{"formula": "GaN(0001) with co-adsorbed H on surrounding sites", "case": "reaction H2O(g) + C2H5* → OH* + C2H6(g) (exchange with a surface group; the molecule's H atom bonds to the surface group's C atom, and the rest of the molecule stays on the surface) at a surface Ga atom, 75% H coverage of the top-layer atoms, H bonded to a neighbouring Ga, lateral cell area 1.05 nm²", "xc": "r2SCAN+rVV10", "q_B(reacting Ga, TS) [e]": 1.62, "q_B(reacting C, TS) [e]": -0.46, "q_B(reacting O, TS) [e]": -1.21, "q_B(reacting H, TS) [e]": 0.45}
{"formula": "OH-functionalized amorphous SiO2 (4.1 groups/nm²)", "case": "reaction O-H* + O-GaCl2* → (O)2GaCl* + HCl (later ligand exchange; following O-H* + GaCl3 → O-GaCl2* + HCl; the grafted Ga is bonded to one O and one OH of the surface), lateral cell size 1.45 nm²", "xc": "r2SCAN+rVV10", "remark": "one patch of a glass that a learned potential made; charges from the smooth valence density", "net charge on the reacting Ga atom from Bader analysis of the transition state [e]": 1.78, "net charge on the reacting Cl atom from Bader analysis of the transition state [e]": -0.30}